Calculated properties

Compound & Symmetry & Case & Method & Remark & Result \\
\hline
Cu1 La2 Pd2 & C2/m & - & DFT-HSE06 & - & density of states within about 0.4 eV of the Fermi level 0.586 states/eV per atom \\
Pt2 Se8 Sn1 Ti1 & P3m1 & v_{Se}^{0} (site 1 of 8), 36-atom host supercell & optB88-vdW & - & density of states within about 0.4 eV of the Fermi level 0.305 states/eV per atom \\
Fe1 Ni5 Pd2 & Pbam & Mn_{Fe}, 1 in every 4 substituted & DFT-HSE06 & doubtful: the cell isn't fully relaxed & density of states within about 0.4 eV of the Fermi level 0.291 states/eV per atom; spin polarisation near the Fermi level -34.87 %; net spin moment of the cell 35.17 μB; largest spin moment on one atom 4.280 μB \\
Ga1 Ni1 Pd1 & P4/nmm & - & SCAN+rVV10 & - & density of states within about 0.4 eV of the Fermi level 0.598 states/eV per atom \\
As1 Bi2 Se1 & R-3m & v_{Bi}^{0}, 28-atom host supercell & LAK & - & density of states within about 0.4 eV of the Fermi level 0.437 states/eV per atom \\
Au1 Ca1 Cu1 Ge2 & I-4m2 & v_{Cu}^{0}, 25-atom host supercell & r2SCAN+SOC & - & density of states within about 0.4 eV of the Fermi level 0.339 states/eV per atom \\
Y4InS3 & I4/mmm & - & DFT-r2SCAN & - & density of states within about 0.4 eV of the Fermi level 0.267 states/eV per atom; shear modulus (Hill average) 48.80 GPa; Young's modulus (Hill average) 121.3 GPa; elastic constant C11 185.4 GPa; elastic constant C12 25.22 GPa; elastic constant C13 23.31 GPa \\
Ti6IrGe2 & P-62m & - & HSEsol & - & density of states within about 0.4 eV of the Fermi level 0.717 states/eV per atom \\
Te4 Ti5 & I4/m & Cu_{Ti} (12-fold site), 1 in every 15 substituted & HSEsol & - & density of states within about 0.4 eV of the Fermi level 0.490 states/eV per atom \\
Cu5 Mg1 & P6/mmm & v_{Mg}^{0}, 36-atom host supercell & DFT-PBEsol & - & density of states within about 0.4 eV of the Fermi level 0.329 states/eV per atom \\
C1 Hf2 N5 Zr4 & Pmmm & - & r2SCAN+SOC & - & density of states within about 0.4 eV of the Fermi level 0.300 states/eV per atom \\
Ba2 In1 O6 Re1 & Fm-3m & Tl_{In}, 1 in every 4 substituted & vdW-DF2 & - & density of states within about 0.4 eV of the Fermi level 0.359 states/eV per atom; spin polarisation near the Fermi level 11.40 %; net spin moment of the cell 2.967 μB; largest spin moment on one atom 2.021 μB \\
Mn3 S8 Y3 & R-3m & Fe_{Mn} (4-fold site), 1 in every 6 substituted & DFT-PBEsol & not the ground state & density of states within about 0.4 eV of the Fermi level 0.310 states/eV per atom; spin polarisation near the Fermi level 2.17 %; net spin moment of the cell 27.38 μB; largest spin moment on one atom 4.109 μB \\
Al4 Cu3 Ir4 Mo1 & C2 & - & SOGGA & - & density of states within about 0.4 eV of the Fermi level 0.492 states/eV per atom \\
Ga1 Sr4 Zn3 & Pmm2 & v_{Sr}^{0} (next to 2 Ga and 5 Zn), 32-atom host supercell & DFT-r2SCAN & - & density of states within about 0.4 eV of the Fermi level 0.744 states/eV per atom \\
CrB-type TaB & - & Ti_{Ta}, 1 in every 14 substituted & DFT-HSE06 & - & density of states within about 0.4 eV of the Fermi level 0.158 states/eV per atom \\